[HSE06+D3(BJ)] Hf3TiSe5Te3 in P3m1 (remark: doubtful: it includes the strain energy of another functional's geometry): formation enthalpy = -1.25 eV atom⁻¹
[DFT-LDA] Zr4Cr2IrRh in P4/mmm, no. 123, lattice fixed to that of Nb4Cr2IrRh: electronic DOS in a window of about ±0.2 eV centered on the Fermi energy = 0.861 states/eV per atom, largest atomic spin magnetic moment = 0.000 μB